Calculated properties

Crystal  Space group  Case  Functional  Result
TaRh  Pmma, #51  (001) face, 9.6 Å film  PBEsol  surface formation energy 2.63 J/m^2
Rb₅AgSb₂  R3̄m, #166  neutral missing Ag atom, 32-atom cell  PBEsol  net magnetic moment of the simulation cell (spin only) 0.984 μ_B; maximum site-projected spin moment 0.135 μ_B
lithium niobite (LiNbO₂)  -  Mn-on-Li substitution, 5.56% Mn  PBEsol  net magnetic moment of the simulation cell (spin only) 4 μ_B; maximum site-projected spin moment 3.837 μ_B
Na3Ba3AsSb2  -  (10-10) film, about 7 Å thick (on the ordered crystal's own axes)  HSE12  electron affinity χ 2.32 eV
La₃Pd₂CuIn₃  P6̄2m, #189  -  PET-OMAD-S (machine-learned potential)  atomic volume 22.9 Å3/atom
Zn₃SSeTe  Imm2, #44  (100) face, 6.1 Å film  r2SCAN  mean distance to the closest neighbouring atom 2.390 Å; film thickness (nucleus to nucleus) 4.692 Å; closest atom–atom distance 2.297 Å
Mo2SeTe3  -  neutral Te vacancy (site 2 of 3) in a sheet, 36-atom cell  HSE06  N(E) within ~0.4 eV of E_F 0.144 states/eV per atom
ordered Cd₀.₇₅Hg₀.₂₅Se  Pmc2₁, #26  -  HSE06  a 8.705 Å; b lattice parameter 7.537 Å; lattice parameter c 7.105 Å